Simulation summary

formula; space group; system; method; remark; result
Ca4Al2Si2O11; C2; Al_Si + Si_Al antisite pair, charge: 0; DFT (r2SCAN); -; formation energy of a pair of neighbouring anti-site defects 1.63 eV
NaNpO2(CO3); Pmn21; (010) slab, NaO2-terminated, with O beneath; DFT (r2SCAN); -; "vertical relaxation of surface sodium (negative towards the centre of the slab) 0.12 Å; vertical relaxation of surface oxygen (negative towards the centre of the slab) -0.07 Å"
Pb0.5Mn0.5S; Fm-3m; randomly substituted solid solution; hybrid DFT (HSE06); The cell didn't keep the structure that is given, since its atoms lie 0.36 Å (rms) from their sites, so its values are those of a distorted form; calculated bandgap energy 1.7 eV
Hg2CdSeS2(100) surface; Cmc21; HgS-terminated, with CdSe beneath; r2SCAN+rVV10; -; E_surf 0.3 J/m^2